Simulation summary

Hf₃C₂(112̄0) surface (R3̄m), 9.8 Å thick film / r2SCAN meta-GGA / mean nearest-neighbour (NN) spacing: 2.191 Å / film thickness (nucleus to nucleus): 8.021 Å / separation of the closest pair of atoms: 2.096 Å
Zr4N5 (I4/m), (100) surface, 3.6 Å film / r2SCAN meta-GGA / mean nearest-neighbour (NN) spacing: 2.043 Å / film thickness (nucleus to nucleus): 3.124 Å / separation of the closest pair of atoms: 1.944 Å
CrP₂, thin (100)-oriented layer, ≈7 Å thick, Cr → W substitution at the outermost Cr sites / GGA-PBEsol / mean nearest-neighbour (NN) spacing: 2.346 Å / height difference Δz between the highest and lowest atoms: 5.671 Å / distance from a substituent to the closest unsubstituted atom of the slab: 2.392 Å
PdNiCu₄(101) surface (P4/mmm), 10.2 Å thick film / r2SCAN meta-GGA / mean nearest-neighbour (NN) spacing: 2.457 Å / film thickness (nucleus to nucleus): 9.187 Å / separation of the closest pair of atoms: 2.397 Å
HfPt2Cu (I4/mmm), (100) surface, 5.9 Å film / r2SCAN meta-GGA / mean nearest-neighbour (NN) spacing: 2.732 Å / film thickness (nucleus to nucleus): 4.079 Å / separation of the closest pair of atoms: 2.677 Å
double perovskite MgLa₂RhO₆(010) surface, 8.4 Å thick film / r2SCAN meta-GGA / mean nearest-neighbour (NN) spacing: 2.048 Å / film thickness (nucleus to nucleus): 7.567 Å / separation of the closest pair of atoms: 1.914 Å
V3Mo8 (C2/m), (100) surface, 9.4 Å film / r2SCAN meta-GGA / mean nearest-neighbour (NN) spacing: 2.600 Å / film thickness (nucleus to nucleus): 8.439 Å / separation of the closest pair of atoms: 2.445 Å
MgZrRuRh(110) surface (F4̄3m), 4.5 Å thick film / r2SCAN meta-GGA / mean nearest-neighbour (NN) spacing: 2.600 Å / film thickness (nucleus to nucleus): 2.698 Å / separation of the closest pair of atoms: 2.543 Å
NaAlPo₂(101) surface (I4/mcm), 10.7 Å thick film / GGA-PBEsol / mean nearest-neighbour (NN) spacing: 2.841 Å / film thickness (nucleus to nucleus): 9.237 Å / separation of the closest pair of atoms: 2.570 Å
NbMoPd4 (Pmmm), (110) surface, 9.0 Å film / r2SCAN meta-GGA / mean nearest-neighbour (NN) spacing: 2.652 Å / film thickness (nucleus to nucleus): 6.922 Å / separation of the closest pair of atoms: 2.347 Å
YScAgCu(110) surface (F4̄3m), 7.2 Å thick film / r2SCAN meta-GGA / mean nearest-neighbour (NN) spacing: 2.861 Å / film thickness (nucleus to nucleus): 5.058 Å / separation of the closest pair of atoms: 2.737 Å
TaCoNiAl(110) surface (F4̄3m), 8.3 Å thick film / r2SCAN meta-GGA / mean nearest-neighbour (NN) spacing: 2.467 Å / film thickness (nucleus to nucleus): 6.349 Å / separation of the closest pair of atoms: 2.408 Å
Y₄AgAl₃(110) surface (P4/mmm), 5.0 Å thick film / r2SCAN meta-GGA / mean nearest-neighbour (NN) spacing: 3.027 Å / film thickness (nucleus to nucleus): 3.289 Å / separation of the closest pair of atoms: 2.923 Å
Cs₂Rb₂Ag₃AuS₂Se₂ (P1) / HSE06 hybrid DFT / mean nearest-neighbour (NN) spacing: 2.733 Å / length of lattice vector a: 7.796 Å / b-axis length: 7.799 Å / c: 8.197 Å / avg. distance from Ag to its 4 NNs: 2.636 Å / avg. distance from Au to its 4 NNs: 2.623 Å
Cs2Po5 (C2/m), (001) surface, 10.6 Å film / r2SCAN meta-GGA / mean nearest-neighbour (NN) spacing: 3.297 Å / film thickness (nucleus to nucleus): 8.879 Å / separation of the closest pair of atoms: 3.031 Å
Mn₂Fe₂Co(010) surface (Fmmm), 7.9 Å thick film / GGA-PBEsol / mean nearest-neighbour (NN) spacing: 2.349 Å / film thickness (nucleus to nucleus): 6.016 Å / separation of the closest pair of atoms: 2.315 Å
Ga₂Te₅ (Cmc2₁), nanosheet, 1L / HSE06+D3 / mean nearest-neighbour (NN) spacing: 2.657 Å / height difference Δz between the highest and lowest atoms: 4.028 Å / length of lattice vector a: 4.149 Å / b-axis length: 16.20 Å
Ti2GaN (P63/mmc), (10-10) surface, 5.2 Å film / r2SCAN meta-GGA / mean nearest-neighbour (NN) spacing: 2.192 Å / film thickness (nucleus to nucleus): 5.761 Å / separation of the closest pair of atoms: 2.011 Å
ordered Mg₀.₂₅Cd₀.₇₅Te(010) surface (Cm), 4.6 Å thick film / HSE06 hybrid DFT / mean nearest-neighbour (NN) spacing: 2.747 Å / film thickness (nucleus to nucleus): 2.855 Å / separation of the closest pair of atoms: 2.728 Å
LiVSe₂(112̄0) surface (R3m), 13.4 Å thick film / HSE06 hybrid DFT / mean nearest-neighbour (NN) spacing: 2.444 Å / film thickness (nucleus to nucleus): 13.10 Å / separation of the closest pair of atoms: 2.298 Å
VB₂, thin (101̄1)-oriented layer, ≈8 Å thick, V → Ti substitution at the outermost V sites / GGA-PBEsol / mean nearest-neighbour (NN) spacing: 1.879 Å / height difference Δz between the highest and lowest atoms: 6.461 Å / distance from a substituent to the closest unsubstituted atom of the slab: 2.230 Å
Pd₆Cu₅Ge(010) surface (Cmmm), 6.3 Å thick film / r2SCAN meta-GGA / mean nearest-neighbour (NN) spacing: 2.536 Å / film thickness (nucleus to nucleus): 4.466 Å / separation of the closest pair of atoms: 2.490 Å
Ca₃Cu₂Al₇(100) surface (C2/m), 4.5 Å thick film / r2SCAN meta-GGA / mean nearest-neighbour (NN) spacing: 2.664 Å / film thickness (nucleus to nucleus): 3.106 Å / separation of the closest pair of atoms: 2.429 Å
Ni₃In₄(001) surface (C2/m), 9.8 Å thick film / r2SCAN meta-GGA / mean nearest-neighbour (NN) spacing: 2.550 Å / film thickness (nucleus to nucleus): 8.041 Å / separation of the closest pair of atoms: 2.471 Å
Ta3Nb4Co6 (R-3m), (10-11) surface, 12.6 Å film / GGA-PBEsol / mean nearest-neighbour (NN) spacing: 2.497 Å / film thickness (nucleus to nucleus): 11.77 Å / separation of the closest pair of atoms: 2.355 Å
V₃Cr₄(112̄0) surface (R3m), 8.1 Å thick film / r2SCAN meta-GGA / mean nearest-neighbour (NN) spacing: 2.398 Å / film thickness (nucleus to nucleus): 6.136 Å / separation of the closest pair of atoms: 2.354 Å
MnNbO4 (I-4m2), (100) surface, 7.8 Å film / GGA-PBEsol / mean nearest-neighbour (NN) spacing: 1.890 Å / film thickness (nucleus to nucleus): 6.552 Å / separation of the closest pair of atoms: 1.798 Å
L12 MgPt₃(111) surface, 4.5 Å thick film / r2SCAN meta-GGA / mean nearest-neighbour (NN) spacing: 2.720 Å / film thickness (nucleus to nucleus): 2.499 Å / separation of the closest pair of atoms: 2.699 Å
HoCuS₂(100) surface (Pnma), 6.7 Å thick film / GGA-PBEsol (remark: not the ground state) / mean nearest-neighbour (NN) spacing: 2.353 Å / film thickness (nucleus to nucleus): 5.385 Å / separation of the closest pair of atoms: 2.262 Å
Ni₂Se₃(101̄1) surface (R3̄c), 5.0 Å thick film / r2SCAN meta-GGA / mean nearest-neighbour (NN) spacing: 2.284 Å / film thickness (nucleus to nucleus): 3.748 Å / separation of the closest pair of atoms: 2.253 Å
Y₂ScN₃(010) surface (Immm), 4.8 Å thick film / HSE06 hybrid DFT / mean nearest-neighbour (NN) spacing: 2.207 Å / film thickness (nucleus to nucleus): 2.432 Å / separation of the closest pair of atoms: 2.100 Å
YAlN₂(010) surface (Pna2₁), 10.5 Å thick film / HSE06 hybrid DFT / mean nearest-neighbour (NN) spacing: 1.940 Å / film thickness (nucleus to nucleus): 8.987 Å / separation of the closest pair of atoms: 1.799 Å